First-principles data

We ran vdW-DF-cx on RuCoSn8 (I-4c2) and found that its cell volume per atom is 23 Å³ per atom.